Computed values

Crystal & Symmetry & Case & Method & Result \\
\hline
orthorhombic Ru$_{6}$In$_{5}$P & #71 & on the lattice of Ru6Al5P & r2SCAN & average nearest-neighbor distance 2.479 Å; mean bond length between the In site and its 14 nearest neighbours 2.749 Å \\
Cr4Zn2CAs & P-3m1 & - & LDA & net spin moment 0.0 μB/atom \\